Simulation summary

At the r²SCAN level, ZrNi4P2 (P42/mnm) shows a magnetic moment of 0.00 Bohr magnetons per atom. At the GGA-PBEsol level, Zr3Ti2Si3 (P63/mcm) shows a magnetic moment of 0.00 Bohr magnetons per atom. According to r2SCAN+rVV10, NiAl2Se4 (P-3m1) has a magnetic moment of 0.00 Bohr magnetons per atom. According to r2SCANh, CdAsP (Pna21) has a magnetic moment of 0.00 Bohr magnetons per atom. At the r2SCAN+rVV10 level, Al2SbP (P-4m2) shows a magnetic moment of 0.00 Bohr magnetons per atom. At the r²SCAN level, In3AsSe6 (Pm) shows a magnetic moment of 0.00 Bohr magnetons per atom. At the r²SCAN level, Ag2Al13 (P-1) shows a magnetic moment of 0.00 Bohr magnetons per atom. According to r²SCAN, U2Al (C2/m) has a magnetic moment of 0.00 Bohr magnetons per atom. According to r2SCAN+rVV10, Sc2O2S (P63/mmc) has a magnetic moment of 0.00 Bohr magnetons per atom. At the r²SCAN level, BaSrLaBiO6 (P-1) shows a magnetic moment of 0.00 Bohr magnetons per atom. At the HSE level, CdZn4S5 (P3m1) shows a magnetic moment of 0.00 Bohr magnetons per atom. At the HSEsol level, HgCd3O4 (Pm-3m) shows a magnetic moment of 0.00 Bohr magnetons per atom. At the HSE level, Ca7Pt24GeO48 (Cmm2) shows a magnetic moment of 0.00 Bohr magnetons per atom. According to r2SCAN+U, Ba16Co15VO48 (P-1) (remark: the magnetic order is undecided) has a magnetic moment of 0.00 Bohr magnetons per atom. At the r2SCAN+rVV10 level, PdGe7Te16 (I-4) shows a magnetic moment of 0.00 Bohr magnetons per atom. According to r2SCAN+U, ZnMnO(PO4) (C2/c) has a magnetic moment of 0.00 Bohr magnetons per atom. At the r²SCAN level, Mn3Pt (P-4m2) shows a magnetic moment of 0.00 Bohr magnetons per atom. According to r²SCAN, Cs2NbF6 (P-3m1) (remark: the magnetic order is undecided) has a magnetic moment of 0.00 Bohr magnetons per atom. At the PBE0 level, Ba15YbO4F24 (Cm) shows a magnetic moment of 0.00 Bohr magnetons per atom. At the r²SCAN level, Th2Al3Si4 (Cmce) shows a magnetic moment of 0.00 Bohr magnetons per atom. At the r2SCAN+rVV10 level, Ce2NiRh3 (R-3m) shows a magnetic moment of 0.00 Bohr magnetons per atom. According to HSE, Ge(SeO3)2 (P21/c) has a magnetic moment of 0.00 Bohr magnetons per atom. According to r²SCAN, MoSiB (Cmcm) has a magnetic moment of 0.00 Bohr magnetons per atom. At the r2SCAN+rVV10 level, MgHg2CdTe4 (I-4) shows a magnetic moment of 0.00 Bohr magnetons per atom. At the r²SCAN level, hexagonal ErInO3 (remark: 4f moments left out) shows a magnetic moment of 0.00 Bohr magnetons per atom. At the r²SCAN level, monoclinic CeTaO4 (remark: the magnetic order is undecided) shows a magnetic moment of 0.17 Bohr magnetons per atom. According to r²SCAN, Y2Sc3Pd4Si6 (Immm) has a magnetic moment of 0.00 Bohr magnetons per atom. According to r²SCAN, Li4CuAl3O8 (R-3m) has a magnetic moment of 0.00 Bohr magnetons per atom. According to HSE, AlTeI (Pnnm) has a magnetic moment of 0.00 Bohr magnetons per atom. According to r²SCAN, Er2UCo2 (C2/c) (remark: 4f moments left out) has a magnetic moment of 0.21 Bohr magnetons per atom. According to HSE, rock salt SrO (Fm-3m) has a magnetic moment of 0.00 Bohr magnetons per atom. At the r²SCAN level, Cs2NiO2 (I4/mmm) shows a magnetic moment of 0.00 Bohr magnetons per atom.